Crystal; Symmetry; System; Functional; Result
MgGdAsO; No. 129; -; MACE-MPA-0 (machine-learned potential); lowest zone-center optical phonon frequency (negative if imaginary) 13.26 cm⁻¹
calcium titanium oxide Ca4Ti3O10; No. 139; at 5 gigapascals; rigid-ion Morse (force field); V/N 11.5 A^3/atom
HgNa2GeS4; No. 121; -; vdW-DF; V/N 26.8 A^3/atom
aluminum gold phosphide AlAu5P; No. 123; -; r2SCAN; bulk modulus 127 GPa